{"formula": "HfN (hafnium(III) nitride)", "sg": "P63/mmc", "case": "starting model isostructural with NiAs", "xc": "PET-OMAD-S (machine-learned potential)", "relative energy E_rel (reference: P63/mmc structure) [meV/atom]": 322.7}